## IrCoCu2S4 (Pm, #6)
r²SCANh results
remark: doubtful
ΔH_mix relative to CuIrS2 (P21/m) and CuCoS2 (P21/m): 10.16 meV atom⁻¹